First-principles data

## B1 Ca1 N1 Ru1 (space group P4/nmm)
DFT (r2SCAN) results
wavelength (dip in reflectance): 530 nm
reflectance (dip in reflectance): 46 %

## Hf1 Pt2 Ru1 (space group P4/mmm)
DFT (r2SCAN) results
wavelength (dip in reflectance): 580 nm
reflectance (dip in reflectance): 47 %

## Ag1 Mg1 Zn3 (space group P21/m)
DFT (r2SCAN) results
wavelength (dip in reflectance): 600 nm
reflectance (dip in reflectance): 71 %

## Cu1 Ge1 Pd1 Pt1 (space group F-43m)
DFT (r2SCAN) results
wavelength (dip in reflectance): 410 nm
reflectance (dip in reflectance): 32 %

## Au3 Ni1 Sc4 (space group P4/mmm)
DFT (r2SCAN) results
wavelength (dip in reflectance): 500 nm
reflectance (dip in reflectance): 29 %

## Mg5 Rb2 Tl3 (space group I4/mmm)
DFT (r2SCAN) results
wavelength (dip in reflectance): 490 nm
reflectance (dip in reflectance): 56 %

## ReTcO6 (space group Fm-3m)
DFT (r2SCAN) results
wavelength (dip in reflectance): 610 nm
reflectance (dip in reflectance): 3 %

## Ga8 Pd1 Zr2 (space group P4/mmm)
DFT (r2SCAN) results
wavelength (dip in reflectance): 530 nm
reflectance (dip in reflectance): 56 %

## Ir1 Zn16 Zr2 (space group R3m)
DFT (r2SCAN) results
wavelength (dip in reflectance): 480 nm
reflectance (dip in reflectance): 48 %

## TiSeS (space group P2/m)
r2SCAN+rVV10 results
wavelength (dip in reflectance): 440 nm
reflectance (dip in reflectance): 26 %

## B1 Ba2 Ga2 Ir2 (space group C2/m)
DFT (r2SCAN) results
wavelength (dip in reflectance): 740 nm
reflectance (dip in reflectance): 38 %

## VRuAg2 (space group P4/nmm)
DFT (r2SCAN) results
wavelength (dip in reflectance): 400 nm
reflectance (dip in reflectance): 57 %